Calculated properties

| formula | symmetry | case | observed | method | result |
|---|---|---|---|---|---|
| TiO2-II | Pbcn | +0.8% uniaxial strain along [001] | unstrained TiO2 (anatase, I41/amd): refractive index = 2.6 (at 589 nm, single value); unstrained TiO2 (rutile, P42/mnm): electronic permittivity = 7.37 (weighted mean over directions) | PBEsol | lowest zone-center optical phonon frequency (negative if imaginary) 144.8 1/cm; average high-frequency dielectric constant 7.546; static refractive index n(0) averaged over directions 2.747 |
| PbZnO2 | P4/nmm | +3% biaxial strain in the (001) plane, other dimensions held | - | PBE+D3(BJ) | lowest zone-center optical phonon frequency (negative if imaginary) 30.98 1/cm |
| CsCl-type ruthenium monosilicide | No. 221 | +2% (001) biaxial strain | - | r2SCAN | lowest zone-center optical phonon frequency (negative if imaginary) 206.8 1/cm |
| AlB2-type VB2 | P6/mmm | - | - | PET-OMAD-S (machine-learned potential) | lowest zone-center optical phonon frequency (negative if imaginary) 459.8 1/cm |